crystal & space group & functional & remark & formation energy referenced to the P4mm phases of Hf$_2$Pd$_3$Ag and Zr$_2$Pd$_3$Ag [meV per atom] \\
\hline
HfZrPd3Ag & Imm2 & DFT (LDA) & doubtful: it includes the strain energy of another functional's geometry & 0.120 \\